{"compound": "Sr2IrRuFe2Si4", "space_group": "C222, orthorhombic", "method": "HSEsol", "computed energy band gap [eV]": 0.00}
{"compound": "Cs2MoO2S2", "space_group": "C2/c, monoclinic", "method": "hybrid DFT (HSE06)", "computed energy band gap [eV]": 3.37}